First-principles data

polar Pca2₁ phase of ZrO<sub>2</sub> with 6.25 cat.% Ti, -3% biaxial strain relative to the polar phase's (001) plane, lowest-energy orientation for this phase, one Zr<sub>30</sub>Ti<sub>2</sub>O<sub>64</sub> SQS cell by r2SCAN+rVV10 (remark: not checked against measurements) → energy relative to the polar Pca21 film -59.1 meV per formula unit
bare CoSi2(111), ending in a Si-Co-Si trilayer, S atom (bonded to 2 H, and to Co of the surface) of intact adsorbed H2S, coverage 0.91 per nm² by r2SCAN ΔSCF on r2SCAN+rVV10 geometries (remark: its lab check passed, but had no case like this; at best metastable, as a reacted form is lower) → core-level S 2p3/2 binding energy (from the Fermi level, calibrated to one measured line) 163.87 eV
neutral Rb atom interacting with a neutral Re atom in vacuum, rhenium projectile, rubidium target at rest, energies in the laboratory system, classical scattering by the repulsive branch of the lowest state identified by scalar-relativistic r2SCAN (remark: not checked against measurements) → nuclear stopping cross section (at 318 eV) 692 eV Å², nuclear stopping cross section (at 954 eV) 1340 eV Å², nuclear stopping cross section (at 3179 eV) 2530 eV Å², nuclear stopping cross section (at 9536 eV) 4190 eV Å²
CCCC(ads) → CCC(ads) + C(ads) on θ-CuAl<sub>2</sub>(001) with Al termination by optB88-vdW//rev-vdW-DF2 (remark: the same calculation in rev-vdW-DF2 missed its lab check; a much lower path may exist) → activation barrier from the adsorbed reactant 1.32 eV
SiO2 on Si(001) (model 2), O atom (bonded to 2 Si at 1.62 to 1.73 Å with an angle of 126°; 2.3 Å from the defect's centre; 0.4 Å into the Si from the interface) at interstitial H (charge -1; 2.5 Å into the Si from the interface) in a stack by PBEsol ΔSCF on HSE06 geometries (remark: atoms' shifts narrowly missed their lab check; one small model of the interface) → core-level O 1s binding-energy shift (relative to the same atom without the defect) -0.97 eV, initial-state part of the O 1s shift (relative to the same atom without the defect) -0.80 eV, final-state (screening) part of the O 1s shift (relative to the same atom without the defect) -0.17 eV
Nb on W's site beside N on S's site in free-standing monolayer 2H-WS2 by rev-vdW-DF2 (remark: not checked against measurements) → binding energy (positive if they attract) (between neutral defects) 0.36 eV
gas-phase reaction TaF4(OtBu) → TaF4 + OtBu by a collision-limit estimate on ωB97M(2)//PBE0-D3(BJ) (remark: not checked against measurements) → log10 of an upper bound on the high-pressure rate constant in s⁻¹ (200 °C) -32.0, log10 of an upper bound on the high-pressure rate constant in s⁻¹ (300 °C) -23.0, log10 of an upper bound on the high-pressure rate constant in s⁻¹ (400 °C) -16.6
amorphous phase of In-Ga-Zn-O with 1:2:1 cation stoichiometry, O atom (bonded to 1 In, 1 Ga and 1 Zn; 3.04 Å from the defect) at an O vacancy (charge +2; the missing O was bonded to 1 Ga and 3 Zn; nearest metals Zn at 2.2 Å, Zn at 2.4 Å, Ga at 2.7 Å, Zn at 2.9 Å and In at 3.5 Å) by r2SCAN meta-GGA (remark: such values missed their lab check; a learned potential made the glass) → quadrupole coupling C_Q of ¹⁷O 4.68 MHz, field-gradient asymmetry η 0.17
InGaZnO<sub>4</sub> (amorphous, quench rate = 3 K/ps), Ga atom (bonded to 5 O; 3.31 Å from the defect) at an O vacancy holding one H (charge +1; as H on metal; the missing O was bonded to 1 In, 1 Ga and 2 Zn; nearest metals Zn at 1.8 Å, In at 2.2 Å, Zn at 2.3 Å, Zn at 3.0 Å and Ga at 3.1 Å) by r2SCAN meta-GGA (remark: not checked against measurements; a learned potential made the glass; without the cell's charged background, about 0.2 eV higher per unit of positive charge; with the core hole its sign may differ) → initial-state Ga 1s binding-energy shift (relative to its element's mean in the defect-free film) 0.02 eV, initial-state Ga 1s binding-energy shift (relative to the same atom without the defect) -0.05 eV
isolated Os⁰–Os⁰ atom pair, state: lowest found, ratio: interaction energy / unscreened nuclear repulsion energy by scalar-relativistic r2SCAN (remark: not checked against measurements; lacks spin-orbit coupling, which matters here) → screening function (1.8 Å apart) -2.79e-05, screening function (2 Å apart) -9.24e-05
clean W(110) surface, reaction Ru(tmm)(CO)3 → Ru(tmm)(CO)3* (between the inhibitors; Ru(tmm)(CO)3 = tricarbonyl(trimethylenemethane)ruthenium) at a full inhibitor layer of ethanol (bound by EtOH → C2H5O* + ½ H2; 6.7 per nm²), less one molecule per cell,, 1.48 nm² periodic slab model by optB88-vdW//r2SCAN+rVV10 (remark: not checked against measurements; a structure isn't fully relaxed; the inhibitors move aside, over an unknown barrier; the reference layer relaxed to a lower form; the top may be a constrained point on the way into the layer) → transition-state energy (relative to the separated reactants) 1.20 eV, activation barrier (from the adsorbed state) 1.60 eV
amorphous Al2O3 with 7.2 OH per nm², reaction O-H* + PCl3 → O-PCl2* + HCl, 1.11 nm² cell, gas at 10 Pa by transition-state theory on optB88-vdW//r2SCAN+rVV10 (remark: r2SCAN+rVV10 missed its lab check on sticking probabilities; a lower path may exist; one patch of a glass that a learned potential made; other bonds change too; the slab has a lower form) → log10 of the reverse rate constant in s⁻¹ (250 °C) -5.1, log10 of the reaction probability per collision (250 °C) -5.8
Σ11 (441)/(-2-25)[1-10] asymmetric tilt grain boundary in diamond-cubic Si by DFT (PBEsol) (remark: not checked against measurements) → grain boundary energy 0.610 J/m²
*C<sub>2</sub>H<sub>4</sub> → *CH<sub>2</sub>CH + *H on the Al/Ni-terminated NiAl(110) facet by RPBE//rev-vdW-DF2 → energy of the transition state relative to the gas-phase reactant 1.20 eV
wz-GaN:Ca,Hf with 4.17% Ca and 4.17% Hf as percentages of all cation sites, fully relaxed, single Ga<sub>44</sub>Ca<sub>2</sub>Hf<sub>2</sub>N<sub>48</sub> SQS by r2SCAN+rVV10 (remark: not checked against measurements) → static permittivity perpendicular to c (at fixed strain) 9.86, static permittivity along c (at fixed strain) 11.22
Ga<sub>2</sub>O<sub>3</sub> in the amorphous state, reaction Ga-O + H2O → Ga-OH + H-O of one molecule with one Ga-O bond, for one 1.89 Å Ga–O bond chosen for its low-energy transition state, attacked Ga coordinated by 5 O, leaving O by 3 Ga, Ga–O–Ga angles 103° and 118° to that bond by PBE0-D3(BJ) on r2SCAN+rVV10 geometries (remark: not checked against measurements; a learned potential made the glass; other bonds change too; the search is unsure in glasses with a metal) → energy of the molecule beside the bond before it reacts (relative to the free gas and the empty glass) -0.58 eV
beta-Si3N4 (space group P63/m), Sr on Si's site by DD-RSH-CAM (remark: a charge may not be stable) → zero phonon line (electron capture at charge -1) 3.84 eV, relaxation energy (electron capture at charge -1) 0.98 eV, mean phonon energy (electron capture at charge -1) 100 meV, lower bound on the Huang Rhys factor (electron capture at charge -1) 9.8, classical barrier to nonradiative capture (electron capture at charge -1) 2.06 eV, emission peak if radiative (electron capture at charge -1) 2.85 eV
reaction Ru(CH3)Cp(CO)2(g) + 1/3 CH3OH(g) + 37/6 O2(g) → Ru(s) + 19/3 CO2(g) + 2 CO(g) + 14/3 H2(g) by r2SCAN+rVV10//rev-vdW-DF2 (remark: this method missed its lab check, putting depositions too far uphill) → electronic reaction energy -22.00 eV, reaction free energy with each gas at 1 bar (200 °C) -25.80 eV, reaction free energy with each gas at 1 bar (300 °C) -26.44 eV, reaction free energy with each gas at 1 bar (400 °C) -27.08 eV
gaseous c-C4HF7, name: heptafluorocyclobutane by ωB97X-D3(BJ) → least positive Hirshfeld charge on one F atom -0.07 e, most positive Hirshfeld charge on one F atom -0.06 e, Hirshfeld charge on each C atom that bears no H 0.11 e, Hirshfeld charge on the CH group 0.10 e
neutral Ne atom interacting with a neutral Si atom in vacuum, lowest-energy spin-unrestricted solution found by scalar-relativistic r2SCAN → net number of unpaired spins (0.8 Å apart) 2, net number of unpaired spins (0.9 Å apart) 2, net number of unpaired spins (1 Å apart) 2, net number of unpaired spins (1.1 Å apart) 2, net number of unpaired spins (1.2 Å apart) 2, net number of unpaired spins (1.3 Å apart) 2
GaAs (F-43m) with Ge replacing 1.56% of the As atoms (3.4×10²⁰ cm⁻³), periodically repeated neutral dopants, lattice constants fixed at the undoped r2SCAN values, no SOC by LAK on r2SCAN geometries (remark: not checked against measurements) → dopant scattering potential for holes (rms matrix element times cell volume, between states 0.48 Å⁻¹ apart and 0.20 eV from the band edge) 68 eV Å³
tetragonal (P42/nmc) Hf<sub>0.5</sub>Zr<sub>0.5</sub>O<sub>2</sub> co-doped with La on 3.12% and Gd on 3.12% of the cation sites, with compensating vacancies on 1.56% of the O sites, fully relaxed, single Hf<sub>15</sub>Zr<sub>15</sub>LaGdO<sub>63</sub> SQS by DFT (PBEsol) (remark: the same calculation in r2SCAN+rVV10 missed its lab check; the tetragonal cell is distorted, and is tetragonal only on average; the cell is held, and may deform if free; linear only in small fields) → mean static permittivity (at fixed strain) 36.6, lowest principal static permittivity (at fixed strain) 22.8, middle principal static permittivity (at fixed strain) 39.7, highest principal static permittivity (at fixed strain) 47.4
the reaction Hf(N(CH3)2)2* → Hf(CH3NCH2)(N(CH3)2)* + H* on Hf/N-terminated HfN(100) by rev-vdW-DF2 (remark: this method missed its lab check; the program warned about an electronic state; the barrier may be too low, as DFT didn't follow the whole path) → activation barrier from the adsorbed reactant 0.58 eV
gaseous Ru(CO)2(CNMe), name: dicarbonyl(methyl isocyanide)ruthenium by ωB97M-V//ωB97X-D3(BJ) (remark: not checked against measurements) → vertical ionization energy 6.44 eV, vertical electron affinity 0.61 eV, adiabatic electron affinity 0.98 eV, anion vertical detachment energy 1.72 eV
Cu<sub>3</sub>Au (space group Pm-3m), 1/2[1-10](111) slip, interplanar spacing at the slip plane 2.22 Å, 3% tensile strain normal to the slip plane, work against the constant normal stress included by LDA on r2SCAN geometries (remark: not checked against measurements) → unstable stacking fault energy (relaxed only along the normal) 448 mJ/m², fault energy after the whole slip (relaxed only along the normal) 127 mJ/m²
free-standing (100)-oriented anatase TiO<sub>2</sub> film (I41/amd, 8 cation layers thick), (2×1) surface cell of 72 Å², 7 H<sub>2</sub>O adsorbed per side by one-shot HSE06 on r2SCAN+rVV10 orbitals and geometries (remark: not checked against measurements; some molecules are loosely bound and turn easily; sensitive to the arrangement of H; one-shot gaps come out too wide in this compound; the k-mesh can miss a band edge) → electron affinity (from the bulk band edge, mean of both faces) 3.26 eV
an N dangling bond (backed by two Si) with O in place of the N near the interface of nitrided SiO2 on Si0.75Ge0.25(110) strained to Si, 0.2 Å into the Si0.75Ge0.25 from interface 2 by HISS (remark: one site in one model; shallow levels aren't counted) → stable charge across the gap of Si0.75Ge0.25 0.00 e
gas-phase DEA pathway of GaCl<sub>2</sub>(OCH<sub>2</sub>CF<sub>3</sub>) with GaCl<sub>2</sub>⁻ as the ionic fragment and OCH<sub>2</sub>CF<sub>3</sub> as the neutral fragment by PBE0-D3(BJ)//ωB97X-D3(BJ) (remark: not checked against measurements) → thermochemical threshold energy at 0 K 0.57 eV
gas-phase protolysis CoCp(CO)2 + N2H4 → Co(NH2NH)(CO)2 + CpH by r2SCAN-D4//ωB97X-D3(BJ) (remark: the same calculation in ωB97M-V missed its lab check on transition metals' reaction enthalpies) → reaction enthalpy at 298 K 100.9 kJ/mol
gaseous Ir(OH), name: hydroxoiridium by r2SCAN-D4//ωB97X-D3(BJ) (remark: not checked against measurements; not a one-electron transition, so may not be a spectrum's first strong band) → vertical ionization energy 8.77 eV, vertical electron affinity 1.33 eV
antipolar orthorhombic (Pbca) Hf0.5Zr0.5O2 with Ce on 3.12% of the cation sites, stress-free, one quasi-random Zr16Hf15CeO64 cell by r2SCAN+rVV10 → mean Bader charge of Ce 2.41 e, mean Bader charge of Hf 2.73 e, mean Bader charge of Zr 2.69 e, mean Bader charge of O -1.35 e
an isolated pair of neutral V and Pb atoms, lowest electronic state found, head-on collision, by centre-of-mass energy by scalar-relativistic CCSD(T) (remark: not checked against measurements; lacks spin-orbit coupling, which matters here; less sure, as one determinant describes the pair poorly) → distance of closest approach (at 10 eV) 1.714 Å